Computed values

With r²SCAN+rVV10, we obtain for the reaction SnH4(g) → SnH3* + H* (dissociative adsorption) at neighbouring atoms of two dimers in one row (bare Si and bare Si) on clean Si(001)-2×1 (2.36 nm² cell) a d(Sn–Si) at the TS (bond formed) of 3.39 Å, a d(H–Si) at the TS (bond formed) of 1.67 Å, a R(Sn-H) in the transition-state geometry, bond broken of 1.91 Å and a lower limit of the transition-state imaginary frequency of 52 1/cm.